Simulation summary

## trifluoroacetylacetone (enol) adsorbed on bare Co(0001), coverage 1.19 per nm², intact
rev-vdW-DF2 results
length of the shortest adsorbate-to-surface C-Co bond: 1.96 Å